DFT results

With HSE06 on r²SCAN+rVV10 geometries, we obtain for S-doped wurtzite Zn0.67Mg0.33O (4.17% anion substitution) (fully relaxed, single Zn32Mg16O46S2 SQS) (remark: this method missed its lab check) a theoretical electronic band gap (counting any defect levels) of 3.12 eV.

With harmonic transition-state theory on rev-vdW-DF2, we obtain for the reaction Mo(NH3)P(PF3)3* → MoP(PF3)3* + NH3* on Mo/N-terminated β-Mo2N(001) (remark: this method missed its lab check on barriers) a log₁₀ of the forward rate constant k<sub>f</sub> (s⁻¹) at 200 °C of 11.8, a log₁₀ of the forward rate constant k<sub>f</sub> (s⁻¹) at 300 °C of 12.1 and a log₁₀ of the forward rate constant k<sub>f</sub> (s⁻¹) at 400 °C of 12.3.

With ωB97M-V//ωB97X-D3(BJ), we obtain for the gas-phase dissociation Te(NEtMe)2⁺ → Te(NEtMe) + NEtMe⁺ (rearranged) (remark: not checked against measurements; the ion is at best metastable) a 0 K dissociation energy of -0.10 eV.

With HSE, we obtain for an In vacancy near the interface of HfO2 on In-terminated InAs(001) (1.0 Å into the InAs from interface 2, the lower cation-terminated (001) face of InAs against HfO2, at a site bonded to 2 As + 2 O) (remark: one site in one model; one charge is only metastable; the defect moves or rebonds away from this site; includes a wider rearrangement of the stack; this method missed its lab check) a -1/-2 CTL relative to the InAs VBM of 1.78 eV, an energy from the -1/-2 defect transition level up to the InAs CBM of -1.54 eV, a (-1/-2) charge transition level above the VBM of amorphous HfO<sub>2</sub> of 3.93 eV, a CTL (-1/-2) depth below the a-HfO<sub>2</sub> CBM of 1.62 eV, a -1/-3 CTL relative to the InAs VBM of 1.17 eV and an energy from the -1/-3 defect transition level up to the InAs CBM of -0.92 eV.

Calculations on outward C diffusion at the (111) surface of ferromagnetic Ni (2.1 C atoms/nm², from its most stable site 2.15 to 4.3 Å deep to that up to 2.15 Å deep) with rev-vdW-DF2 (remark: this method missed its lab check) yield an overall electronic energy barrier (w/o ZPVE) of 1.92 eV, a zero-point energy correction to the barrier of -0.02 eV and a rate prefactor ν at 300 °C of 8.1e+12 s⁻¹.

With LAK ΔSCF on r²SCAN geometries, we obtain for a Zn atom (with a share of the trapped electrons; neighbours O at 1.92, 1.99 and 2.26 Å; nearest metal Zn at 2.49 Å; 3.47 Å from the defect) at interstitial H (charge -1; as a hydroxyl; nearest metals Zn at 2.4 Å, Zn at 2.4 Å, Zn at 2.5 Å, Ga at 2.6 Å and Zn at 2.8 Å) in amorphous gallium-zinc oxide (1:5 Ga:Zn) (remark: not checked against measurements; a learned potential made the glass; metals trap two of the electrons, and in HSE06 such forms are almost never as stable as charge +1; without the cell's charged background, about 0.2 eV higher per unit of positive charge) a Zn 2p XPS binding energy shift vs. the mean over Zn atoms in the defect-free film of -0.04 eV.

With optB88-vdW//rev-vdW-DF2, we obtain for the dissociation of adsorbed HfNI<sub>3</sub> into adsorbed HfI<sub>3</sub> and N on Hf/N-terminated HfN(100) (remark: this method puts whole depositions too far uphill) a reaction energy with each species adsorbed separately of 2.80 eV.

With HSE06 ΔSCF on r²SCAN+rVV10 geometries, we obtain for an N atom (in C11H24HfN3; bonded to H, 2 C and Hf) of reacted HfCp(NMe2)3 (turned into C11H24HfN3 (with H from the slab, on O)) on β-Si<sub>3</sub>N<sub>4</sub>(0001) (6.0 OH/nm², 6.0 NH/nm²) (coverage 0.67 per nm²) (remark: not checked against measurements; the surface is metastable, as it has a lower form; other products may be lower) a core-level N 1s binding-energy shift relative to N bonded to 2 C and Hf in gaseous HfCp(NMe2)3, a mean over 3 such atoms of 2.56 eV.

Calculations on an ordered monolayer of the carboxylic acid C13H26O2 (R-COOH → RCOO* + ½ H2, R = dodecyl) on bare θ-TaN(0001), ending in Ta with BEEF-vdW on rev-vdW-DF2 geometries (remark: not checked against measurements; the uncoated surface has a lower, rebuilt form; a small difference, which magnifies errors; at one density or more, a carboxylate has bent over, and binds through its carbon too) yield a reaction energy ΔE<sub>r</sub> per molecule inserted into the monolayer (from 3.84 to 4.48 molecules/nm², negative if downhill) of -2.1 eV and a reaction energy ΔE<sub>r</sub> per molecule inserted into the monolayer (from 4.48 to 5.38 molecules/nm², negative if downhill) of -0.8 eV.

Calculations on F substituting for O neighboring In substituting for Ga in beta-gallia (charge +1, on the Ga site with 6 O at 1.94 to 2.07 Å and the O site with 3 Ga at 1.84 to 1.94 Å, atom: In with 5 O at 2.05 to 2.17 Å and 1 F at 2.23 Å, part of the defect) with PBEsol ΔSCF on r²SCAN geometries (remark: such values missed their lab check, which had only other elements) yield a ΔE<sub>B</sub>(In 3d) relative to In_Ga (q = 0) of 0.75 eV.

With HSE, we obtain for La on Hf's site next to Si on Hf's site in HfSiO4 (I41/amd) (in its lowest form at each charge) (remark: the pair may not be bound; not checked against measurements) a relaxation volume at charge -3, Fermi level at the top of the valence band of 29.5 Å3, a charge-state -3 relaxation volume, Fermi level pinned to the conduction band edge of 17.6 Å3, a sensitivity of the defect formation energy to biaxial tensile strain in the (001) plane, charge state -3, electron chemical potential at the VBM of -549 meV/%, a lowest slope of formation energy vs. tensile strain among defect orientations, uniaxial stress along [100], charge -3, Fermi level at the valence band maximum of -266 meV/% and a maximum strain derivative of the defect formation energy over orientations, uniaxial tension along [100], charge state -3, Fermi level at the VBM of -257 meV/%.

Calculations on the Ir(acac)* + O* ⟶ Ir* + CH<sub>3</sub>C(O)<sub>2</sub>CHC(CH<sub>3</sub>)O* step on Ir(100) (acac: acetylacetonate) with RPBE//rev-vdW-DF2 (remark: this method puts whole depositions too far uphill) yield a reaction energy with each species adsorbed separately of 0.52 eV.

Calculations on a Co atom (bonded to 3 C and H, and to N of the surface) of intact adsorbed CoCp(CO)2 on bare TiN(100) (coverage 0.86 per nm²) with r²SCAN ΔSCF on r²SCAN+rVV10 geometries (remark: its lab check passed, but had no case like this; partly dissociated, with a bond stretched by over 18%; its calibration, in a metal, may not carry over; less sure for a transition metal in a compound) yield a Co 2p3/2 binding energy (referenced to the Fermi level, calibrated to one measured line) of 779.26 eV.

With DFT-LDA, we obtain for polar orthorhombic (Pca21) Hf0.5Zr0.5O2 with Sr on 3.12% of the cation sites, compensating vacancies on 1.56% of the O sites and uncompensated vacancies on 3.12% of the O sites (stress-free, one quasi-random Zr16Hf15SrO61 cell) (remark: not checked against measurements) a unit-cell dimension a of 5.182 Å, a b of 5.007 Å and a cell parameter c of 5.034 Å.

Calculations on F on O's site next to Ti on Hf's site in HfZrO4 (Pc) (polar orthorhombic phase, Hf and Zr in alternate (001) planes, charge -1, spin 1, on the O site with 2 Hf and 1 Zr at a mean 2.11 Å, about C1 symmetry, nucleus: Ti with 6 O at 2.16 to 2.40 Å and 1 F at 2.19 Å, part of the defect and with the most spin) with DD-PBE0 on HSE06 geometries (remark: transition-metal guests' couplings missed their lab check; much of the isotropic part may be the PAW potential's error; the orbital term is left out, and may be large) yield an isotropic HFCC of titanium-47 of 40.7 MHz.

With r²SCAN, we obtain for a Zn atom (bonded to 4 O; 3.05 Å from the defect) at an O vacancy (charge +2; the missing O was bonded to 3 In; nearest metals In at 2.1 Å, In at 2.1 Å, In at 2.7 Å, Zn at 3.0 Å and In at 3.8 Å) in amorphous indium-zinc oxide (5:1 In:Zn) (remark: such values missed their lab check; a learned potential made the glass) a ⁶⁷Zn quadrupolar coupling constant C_Q of -22.8 MHz and an asymmetry parameter of the nuclear quadrupole interaction of 0.34.

With RPBE, we obtain for Mo at the Σ9 (114)[1-10] symmetric tilt grain boundary in fcc Rh (one solute atom per 1.23 nm²) (remark: the same calculation in r2SCAN missed its lab check) a minimum segregation energy over all sites, relative to a substitutional site in bulk Rh (negative if bound) of -0.17 eV.

With r²SCAN, we obtain for C at an interstitial site in alpha-aluminium oxide (in its lowest form at each charge) (remark: a doubtful state; not checked against measurements) a lowest of the three principal elastic dipole components, charge -2, Fermi level pinned to the VBM (positive = lattice dilation) of 3.1 eV, a middle eigenvalue of the elastic dipole tensor, charge state -2, E<sub>F</sub> at the valence band maximum (positive for lattice expansion) of 32.8 eV and a maximum principal elastic dipole, charge -2, E<sub>F</sub> − E<sub>VBM</sub> = 0 (positive for expansion) of 38.2 eV.

Calculations on a free-standing 0.85 nm diameter [2-1-10] nanowire of Ni2Al3 (P-3m1) (17 atoms per repeat, as Al10Ni7) with r²SCAN (remark: not checked against measurements) yield an energy ΔE above the bulk crystal at T = 0 K with Ni metal as the reservoir for atoms in excess of stoichiometry of 0.867 eV/atom and a 0 K surface excess energy per nominal area with a metallic Ni reservoir for off-stoichiometric atoms of 2.20 J/m2.

Calculations on a substitutional Mg dopant neighboring a substitutional S dopant in cubic diamond (carbon) (charge +1, spin 1/2, about C3v symmetry, nucleus: C with 4 C at 1.54 to 1.57 Å, 2.55 Å from the atom with the most spin, mean of 3 alike) with DD-PBE0 on HSE06 geometries yield a ¹³C isotropic hyperfine parameter a<sub>iso</sub> of 10.9 MHz, a dipolar ¹³C hyperfine coupling constant T (A∥ = a<sub>iso</sub> + 2T) of 0.67 MHz and an integrated spin magnetization in the atom's Voronoi volume of 0.007 electrons.

Calculations on a neutral As atom on Sb's site in clean AlSb (110) facet (1.61 nm² cell) with HSE06-D3(BJ)//r²SCAN+rVV10 (remark: r2SCAN+rVV10 missed its lab check) yield a surface segregation energy from the 6th atomic layer, negative if favorable of 0.06 eV, an E(layer 2) − E(layer 6) of -0.06 eV, an E(layer 3) − E(layer 6) of 0.04 eV and a segregation energy from the sixth to the fourth atomic layer, negative if favourable of 0.00 eV.

Calculations on the Hf primary knock-on atom (PKA) in hafnium dioxide (HfO<sub>2</sub>) (monoclinic baddeleyite structure, axes a < b < c, β = 99°, bonded to 7 O, 192-atom cell at 0 K, kicked along [-1 0.71 -0.52], 22° from pointing at a bonded neighbour, on a line that passes 0.8 Å from the O atom 4.9 Å ahead) with r²SCAN molecular dynamics (remark: not checked against measurements) yield a stored energy of the relaxed damage for a recoil energy of 32.6 eV of 4.94 eV and a stored energy of the relaxed damage for a recoil energy of 35.7 eV of 4.94 eV.

With r²SCAN, we obtain for NbSi2 (P6222) (C40 structure, in tension along [0001], other stresses relaxed) a relative change in volume ΔV/V<sub>0</sub> under 15% tensile strain of 10.0 %.

With rev-vdW-DF2, we obtain for an ordered monolayer of the carboxylic acid C12H25NO2 (R-COOH → RCOO* + ½ H2, R = 11-aminoundecyl) on (0001) face of bare cobalt (remark: this kind of calculation missed its lab check) a most favourable monolayer density in terms of energy per molecule (of 3.81, 4.76 and 5.44) of 4.76 molecules/nm².